crystal  space group  system  lab value  theory  remark  result
MgSn3O4 (magnesium tin oxide)  I4mm  -  -  r2SCAN  doubtful: differences from other cells or methods may come from unequal k-meshes, smearings or other settings  mean electron effective mass 0.48 electron masses
H4IP  P4/nmm  -  a = 6.35, c = 4.63 Å (B25), density 2.86 g/cm³ (tetragonal)  HSE06+D3  -  lattice constant a 6.330 Å; lattice constant c 4.622 Å; density 2.904 g/cm³; mean distance to the nearest neighbour 1.643 Å; mean spacing of the layers 4.622 Å
413 MAX phase AlN3Ti4  -  Cr_{Al} defect, 25% Cr-doped  -  r2SCAN  doubtful: the moment doesn't fit the electron count, so bands are partly filled on this k-mesh  net spin moment of the cell 3.291 μB; largest spin moment on one atom 3.204 μB
Ba6F2NO3(0 1 0) surface  C2/m  film 11.7 angstroms in thickness  -  PBEsol  -  work function 2.14 eV
RuIr intermetallic  P-6m2  Ni_{Ir} defect (next to 12 Ir), 6.25% Ni-doped  -  HSE06  -  density of states within about 0.4 eV of the Fermi level 0.731 states/eV per atom
NbRh  -  (001) film, about 11 Å thick  -  HISS  -  density of states within about 0.2 eV of the Fermi level 0.527 states/eV per atom
Sr2Pd6Ge3 (strontium palladium germanide)  P31m  K_{Sr} defect, 1 in every 6 substituted  -  r2SCAN  -  density of states within about 0.4 eV of the Fermi level 0.470 states/eV per atom
PtNiSb4 (platinum nickel antimonide)  P2/m  (1 1 0) surface plane, film 12.6 angstroms in thickness  -  r2SCAN+rVV10  -  work function 4.79 eV
antiperovskite Ca3OSn  Pm-3m  -  -  EV93  -  calculated gap between filled and empty levels 0.000 eV
LuRhSn intermetallic  P31m  Rh_{Sn} (q = 0) defect, 27 atoms/cell  -  r2SCAN  doubtful: the result may have an error that comes from the set-up or the analysis  mean outward shift of the defect site's first shell of neighbours 0.092 Å
Hf6AgSb2 (hafnium silver antimonide)  P-62m  -  -  SevenNet-l3i5 (machine-learned potential)  without LO-TO splitting  highest zone-center phonon frequency 171 cm⁻¹
Nb3Ru4In intermetallic  R-3m  Sc_{Nb} defect (8-fold site), 1 in every 12 substituted  -  r2SCAN  -  lattice constant a 4.471 Å; lattice constant c 22.00 Å; mean distance from the doped site to its 8 nearest neighbours 2.723 Å; change in volume per atom -0.066 %